[PET-OMAD-S (machine-learned potential)] Li2Ag2SeS (space group Pm): energy relative to the composition-weighted average of LiAgS and LiAgSe in their Pmn21 forms = 3.243 meV/atom
[vdW-DF-C09] Li4Ag4SeS3 (space group Cm): energy relative to the composition-weighted average of LiAgS and LiAgSe in their Pmn21 forms = 1.472 meV/atom